When an ordered alloy with Mn on 1 of 8 Al sites in AlN [P63mc] (wurtzite structure, neutral Al7MnN8 cell of symmetry P3m1, in shear on (10-10) along [-12-10], other stresses relaxed) is calculated with RPBE, the true shear stress (at 21% shear strain) is 13.8 GPa, the true shear stress (at 22.8% shear strain) is 13.7 GPa and the true shear stress (at 24.5% shear strain) is 12.7 GPa.
When cubic silicon (Si) [No. 227] (pure shear stress on the (111) plane in the [11-2] direction) is calculated with RPBE, the true shear stress (at 21% shear strain) is 7.29 GPa, the true shear stress (at 24.5% shear strain) is 7.57 GPa, the true shear stress (at 28% shear strain) is 7.80 GPa, the true shear stress (at 31.5% shear strain) is 7.76 GPa and the true shear stress (at 35% shear strain) is 7.59 GPa.
When hexagonal ruthenium (Ru) [No. 194] ((0001)[1-100] shear at a constant hydrostatic pressure of 8 GPa, other stress components relaxed, stress and strain relative to the hydrostatic state) is calculated with DFT (PBEsol), the true shear stress (at 17.5% shear strain) is 10.9 GPa.
When cubic germanium (Ge) [No. 227] (constant hydrostatic P = −2 GPa, (111)[11-2] shear, other σ_ij relaxed, stress and strain referenced to the state under P alone) is calculated with DFT (r2SCAN), the true shear stress (at 42% shear strain) is 6.21 GPa.
When BN [F-43m] (in shear on (111) along [1-10], other stresses relaxed) is calculated with DFT (r2SCAN), the true shear stress (at 1.4% shear strain) is 5.05 GPa, the true shear stress (at 3.5% shear strain) is 12.6 GPa, the true shear stress (at 7% shear strain) is 24.8 GPa, the true shear stress (at 10.5% shear strain) is 36.3 GPa, the true shear stress (at 14% shear strain) is 46.8 GPa and the true shear stress (at 17.5% shear strain) is 56.0 GPa.
When cubic indium phosphide (InP) [No. 216] (pure shear stress on the (001) plane in the [110] direction) is calculated with DFT (r2SCAN), the true shear stress (at 1.4% shear strain) is 0.64 GPa, the true shear stress (at 3.5% shear strain) is 1.60 GPa, the true shear stress (at 7% shear strain) is 3.16 GPa, the true shear stress (at 10.5% shear strain) is 4.66 GPa, the true shear stress (at 14% shear strain) is 6.04 GPa and the true shear stress (at 17.5% shear strain) is 7.27 GPa.
We ran DFT (r2SCAN) on W [Im-3m] (in shear on (110) along [001], other stresses relaxed) and found that its true shear stress (at 21% shear strain) is 25.4 GPa, its true shear stress (at 24.5% shear strain) is 27.9 GPa, its true shear stress (at 28% shear strain) is 29.5 GPa, its true shear stress (at 31.5% shear strain) is 30.3 GPa, its true shear stress (at 35% shear strain) is 30.0 GPa and its true shear stress (at 38.5% shear strain) is 28.2 GPa.
When hexagonal carbon (C) [No. 194] (graphite-type structure, (0001)[1-100] shear, all other stress components relaxed) is calculated with rev-vdW-DF2 (remark: so low a stress is rough, and there may be a later peak), the true shear stress (at 7.4% shear strain) is 0.20 GPa, the true shear stress (at 7.9% shear strain) is 0.19 GPa, the true shear stress (at 8.8% shear strain) is 0.16 GPa and the true shear stress (at 10.5% shear strain) is 0.03 GPa.
We ran DFT (r2SCAN) on cubic gallium arsenide (GaAs) [No. 216] (pure shear stress on the (110) plane in the [1-10] direction) and found that its true shear stress (at 21% shear strain) is 5.93 GPa, its true shear stress (at 24.5% shear strain) is 6.54 GPa, its true shear stress (at 28% shear strain) is 6.95 GPa, its true shear stress (at 31.5% shear strain) is 7.22 GPa, its true shear stress (at 35% shear strain) is 7.30 GPa and its true shear stress (at 38.5% shear strain) is 7.44 GPa.
We ran DFT (PBEsol) on cubic rhodium (Rh) [No. 225] (pure shear stress on the (111) plane in the [-1-12] direction) and found that its true shear stress (at 21% shear strain) is 22.3 GPa, its true shear stress (at 24.5% shear strain) is 22.0 GPa and its true shear stress (at 28% shear strain) is 20.8 GPa.
We ran RPBE on cubic ruthenium aluminide (RuAl) [No. 221] (pure shear stress on the (123) plane in the [11-1] direction) (remark: past the first instability in r2SCAN) and found that its true shear stress (at 21% shear strain) is 16.8 GPa, its true shear stress (at 24.5% shear strain) is 17.7 GPa, its true shear stress (at 28% shear strain) is 17.5 GPa and its true shear stress (at 31.5% shear strain) is 16.4 GPa.
When WSi2 [I4/mmm] (C11b structure, under a constant hydrostatic pressure of 8 GPa, in shear on (110) along [1-11], other stresses relaxed, stress and strain counted from the hydrostatic state) is calculated with DFT (r2SCAN), the true shear stress (at 21% shear strain) is 32.9 GPa, the true shear stress (at 24.5% shear strain) is 33.7 GPa and the true shear stress (at 28% shear strain) is 32.8 GPa.
When BaTiO3 [P4mm] (tetragonal perovskite structure, in shear on (010) along [100], other stresses relaxed) is calculated with DFT (PBEsol) (remark: in r2SCAN the structure is unstable, or nearly so, even before it's strained), the true shear stress (at 1.4% shear strain) is 1.74 GPa, the true shear stress (at 3.5% shear strain) is 4.35 GPa, the true shear stress (at 7% shear strain) is 8.71 GPa, the true shear stress (at 10.5% shear strain) is 13.1 GPa, the true shear stress (at 14% shear strain) is 17.4 GPa and the true shear stress (at 17.5% shear strain) is 21.4 GPa.
When cubic ceria (CeO2) [No. 225] (CaF2-type, under pure shear stress on (001) along [110]) is calculated with DFT (PBEsol) (remark: past the first instability in r2SCAN), the true shear stress (at 24.5% shear strain) is 10.9 GPa, the true shear stress (at 28% shear strain) is 11.1 GPa, the true shear stress (at 31.5% shear strain) is 11.0 GPa and the true shear stress (at 35% shear strain) is 10.2 GPa.
When NbN [Fm-3m] (in shear on (001) along [110], other stresses relaxed) is calculated with DFT (r2SCAN) (remark: in r2SCAN the structure is unstable, or nearly so, even before it's strained), the true shear stress (at 1.4% shear strain) is 0.92 GPa, the true shear stress (at 3.5% shear strain) is 2.50 GPa, the true shear stress (at 7% shear strain) is 5.63 GPa, the true shear stress (at 10.5% shear strain) is 8.15 GPa, the true shear stress (at 14% shear strain) is 9.95 GPa and the true shear stress (at 15.8% shear strain) is 10.1 GPa.
When ZnO [P63mc] (wurtzite structure, in shear on (10-10) along [0001], other stresses relaxed) is calculated with DFT (PBEsol) (remark: past the first instability in r2SCAN), the true shear stress (at 31.5% shear strain) is 10.9 GPa, the true shear stress (at 33.2% shear strain) is 11.1 GPa and the true shear stress (at 35% shear strain) is 10.9 GPa.
We ran DFT (r2SCAN) on hexagonal gallium nitride (GaN) [No. 186] (wurtzite phase, sheared on the (0001) plane in the [1-100] direction at a fixed pressure of −2 GPa, remaining stresses relaxed, stress and strain measured from the hydrostatically loaded crystal) and found that its true shear stress (at 1.4% shear strain) is 1.34 GPa, its true shear stress (at 3.5% shear strain) is 3.36 GPa, its true shear stress (at 7% shear strain) is 6.63 GPa, its true shear stress (at 10.5% shear strain) is 9.73 GPa, its true shear stress (at 14% shear strain) is 12.5 GPa and its true shear stress (at 17.5% shear strain) is 15.0 GPa.
When trigonal silica (SiO2) [No. 152] (alpha-quartz form, pure shear stress on (11-20) along [0001], cell otherwise relaxed) is calculated with DFT (r2SCAN) (remark: the indices depend on the axes' setting, which may be turned 180° about c from the usual one), the true shear stress (at 1.4% shear strain) is 0.75 GPa, the true shear stress (at 3.5% shear strain) is 1.78 GPa, the true shear stress (at 7% shear strain) is 3.32 GPa, the true shear stress (at 8.8% shear strain) is 4.05 GPa, the true shear stress (at 9.6% shear strain) is 4.26 GPa and the true shear stress (at 10.1% shear strain) is 4.20 GPa.
We ran DFT (PBEsol) on cubic iridium (Ir) [No. 225] (pure shear stress on the (111) plane in the [-1-12] direction) (remark: past the first instability in r2SCAN) and found that its true shear stress (at 17.5% shear strain) is 30.7 GPa, its true shear stress (at 19.3% shear strain) is 30.8 GPa, its true shear stress (at 21% shear strain) is 30.7 GPa, its true shear stress (at 22.8% shear strain) is 30.2 GPa and its true shear stress (at 24.5% shear strain) is 29.2 GPa.
We ran RPBE on cubic aluminum (Al) [No. 225] (pure shear stress on the (111) plane in the [1-10] direction) (remark: past the first instability in r2SCAN) and found that its true shear stress (at 17.5% shear strain) is 3.38 GPa, its true shear stress (at 19.6% shear strain) is 3.45 GPa, its true shear stress (at 21% shear strain) is 3.41 GPa, its true shear stress (at 22.8% shear strain) is 3.29 GPa and its true shear stress (at 24.5% shear strain) is 3.02 GPa.
When CoSi2 [Fm-3m] (fluorite-type structure, in shear on (111) along [-1-12], other stresses relaxed) is calculated with DFT (r2SCAN), the true shear stress (at 1.4% shear strain) is 0.84 GPa, the true shear stress (at 3.5% shear strain) is 2.02 GPa, the true shear stress (at 7% shear strain) is 3.78 GPa and the true shear stress (at 10.5% shear strain) is 5.12 GPa.
When monoclinic hafnium oxide (HfO2) [No. 14] (baddeleyite structure, a < b < c, β = 100°, (101)[010] shear, all other stress components relaxed) is calculated with RPBE, the true shear stress (at 1.4% shear strain) is 1.14 GPa, the true shear stress (at 3.5% shear strain) is 2.82 GPa, the true shear stress (at 7% shear strain) is 5.37 GPa, the true shear stress (at 10.5% shear strain) is 7.32 GPa, the true shear stress (at 12.2% shear strain) is 7.97 GPa and the true shear stress (at 13.3% shear strain) is 8.03 GPa.
When Pt [Fm-3m] (in shear on (110) along [001], other stresses relaxed) is calculated with DFT (PBEsol) (remark: sensitive to the electronic smearing), the true shear stress (at 1.4% shear strain) is 1.00 GPa and the true shear stress (at 3.5% shear strain) is 2.49 GPa.
When monoclinic gallium oxide (Ga2O3) [No. 12] (β-Ga2O3 type, a > c > b, monoclinic angle 104°, pure shear stress on the (100) plane in the [001] direction) is calculated with DFT (r2SCAN), the true shear stress (at 1.4% shear strain) is 1.21 GPa, the true shear stress (at 3.5% shear strain) is 2.99 GPa, the true shear stress (at 7% shear strain) is 5.94 GPa, the true shear stress (at 10.5% shear strain) is 8.95 GPa, the true shear stress (at 14% shear strain) is 11.8 GPa and the true shear stress (at 17.5% shear strain) is 14.5 GPa.
When cubic strontium titanate (SrTiO3) [No. 221] (cubic perovskite-type, shear loading on the (110)[001] system, other σ_ij = 0) is calculated with DFT (r2SCAN) (remark: in r2SCAN the structure is unstable, or nearly so, even before it's strained), the true shear stress (at 21% shear strain) is 25.3 GPa, the true shear stress (at 24.5% shear strain) is 29.2 GPa, the true shear stress (at 28% shear strain) is 32.7 GPa, the true shear stress (at 31.5% shear strain) is 35.6 GPa, the true shear stress (at 35% shear strain) is 37.9 GPa and the true shear stress (at 38.5% shear strain) is 39.4 GPa.
When hexagonal tantalum nitride (TaN) [No. 187] (structure type WC, shear plane (11-22), shear direction [11-2-3], other σ_ij = 0) is calculated with DFT (PBEsol), the true shear stress (at 1.4% shear strain) is 4.05 GPa, the true shear stress (at 3.5% shear strain) is 10.0 GPa, the true shear stress (at 7% shear strain) is 19.6 GPa, the true shear stress (at 10.5% shear strain) is 28.4 GPa, the true shear stress (at 14% shear strain) is 36.4 GPa and the true shear stress (at 17.5% shear strain) is 43.1 GPa.
When Ag [Fm-3m] (in shear on (110) along [1-10], other stresses relaxed) is calculated with DFT (PBEsol), the true shear stress (at 17.5% shear strain) is 1.60 GPa and the true shear stress (at 21% shear strain) is 1.38 GPa.
When hexagonal silicon carbide (SiC) [No. 186] (4H polytype, pure shear stress on the (0001) plane in the [1-100] direction) is calculated with DFT (PBEsol), the true shear stress (at 1.4% shear strain) is 2.20 GPa, the true shear stress (at 3.5% shear strain) is 5.46 GPa, the true shear stress (at 7% shear strain) is 10.7 GPa, the true shear stress (at 10.5% shear strain) is 15.6 GPa, the true shear stress (at 14% shear strain) is 19.9 GPa and the true shear stress (at 17.5% shear strain) is 23.5 GPa.
When cubic titanium nitride (TiN) [No. 225] (pure shear stress on the (001) plane in the [110] direction) is calculated with RPBE, the true shear stress (at 21% shear strain) is 29.6 GPa, the true shear stress (at 24.5% shear strain) is 31.6 GPa, the true shear stress (at 28% shear strain) is 31.9 GPa, the true shear stress (at 29.8% shear strain) is 31.3 GPa and the true shear stress (at 31.5% shear strain) is 30.3 GPa.
We ran RPBE on orthorhombic titanium disilicide (TiSi2) [No. 70] (structure type C54, axis convention c > a > b, shear plane (001), shear direction [100], other σ_ij = 0) and found that its true shear stress (at 1.4% shear strain) is 0.98 GPa, its true shear stress (at 3.5% shear strain) is 2.48 GPa, its true shear stress (at 7% shear strain) is 5.07 GPa, its true shear stress (at 10.5% shear strain) is 7.68 GPa, its true shear stress (at 14% shear strain) is 10.0 GPa and its true shear stress (at 17.5% shear strain) is 12.0 GPa.
We ran DFT (PBEsol) on tetragonal molybdenum disilicide (MoSi2) [No. 139] (structure type C11b, shear plane (110), shear direction [1-11], hydrostatic tension held at 2 GPa, other stresses relaxed, hydrostatic state taken as zero stress and strain) and found that its true shear stress (at 21% shear strain) is 27.9 GPa, its true shear stress (at 24.5% shear strain) is 28.8 GPa, its true shear stress (at 28% shear strain) is 28.3 GPa and its true shear stress (at 31.5% shear strain) is 26.2 GPa.
When cubic molybdenum (Mo) [No. 229] (pure shear stress on the (110) plane in the [001] direction) is calculated with RPBE, the true shear stress (at 1.4% shear strain) is 1.34 GPa, the true shear stress (at 3.5% shear strain) is 3.39 GPa, the true shear stress (at 7% shear strain) is 6.72 GPa, the true shear stress (at 10.5% shear strain) is 9.86 GPa, the true shear stress (at 14% shear strain) is 12.8 GPa and the true shear stress (at 17.5% shear strain) is 15.3 GPa.